{"compound": "triclinic C18H10Cl2O2S2", "space_group": "P-1, No. 2", "method": "HSE06+D3(BJ)", "remark": "doubtful", "hole mass (harmonic mean over directions) [m_e]": 5.923}
{"compound": "tetragonal HfCa3GeO7", "space_group": "I4mm, No. 107", "method": "DFT (PBEsol)", "hole mass (harmonic mean over directions) [m_e]": 1.285}
{"compound": "SrCu2O4", "space_group": "I41/a", "system": "+2.4% shear strain between [110] and [001]", "method": "DFT (PBEsol)", "remark": "doubtful: two programs disagree under PBEsol", "hole mass (harmonic mean over directions) [m_e]": 5.239}
{"compound": "monoclinic VNb3S10", "space_group": "Pm, No. 6", "method": "LAK", "hole mass (harmonic mean over directions) [m_e]": 1.795}
{"compound": "trigonal Ba3P2O2S6", "space_group": "P-3m1, No. 164", "method": "DFT (PBEsol)", "remark": "doubtful", "hole mass (harmonic mean over directions) [m_e]": 0.701}
{"compound": "trigonal AlGaCu2O4", "space_group": "P-3m1, No. 164", "system": "+1.6% biaxial strain in the (0001) plane, other dimensions held", "method": "DFT-LDA", "remark": "doubtful", "hole mass (harmonic mean over directions) [m_e]": 1.328}
{"compound": "β-KrF2", "system": "at 3 GPa", "method": "GLLB-SC", "hole mass (harmonic mean over directions) [m_e]": 2.080}
{"compound": "Ba3Sc2Cu2O5S2", "space_group": "I4/mmm", "system": "+1% biaxial strain in the (110) plane, other dimensions held", "method": "r2SCAN meta-GGA", "hole mass (harmonic mean over directions) [m_e]": 1.323, "energy relative to the unstrained cell [meV/atom]": 1.806, "mean in-plane stress, positive in tension [GPa]": 2.058}
{"compound": "triclinic NaC9H7O7", "space_group": "P-1, No. 2", "system": "-1% uniaxial strain along [001]", "method": "HSE06 hybrid DFT", "remark": "doubtful", "hole mass (harmonic mean over directions) [m_e]": 2.381}
{"compound": "cubic TiCd6O8", "space_group": "Fm-3m, No. 225", "method": "DFT (PBEsol)", "remark": "doubtful: the gap is so narrow that the bands may be inverted", "hole mass (harmonic mean over directions) [m_e]": 0.825}
{"compound": "Hf2S3Se", "system": "2D sheet", "method": "DFT (PBEsol)", "hole mass (harmonic mean over directions) [m_e]": 0.205}
{"compound": "trigonal Mo2ZrSe8", "space_group": "P-3m1, No. 164", "method": "mTASK", "hole mass (harmonic mean over directions) [m_e]": 0.565}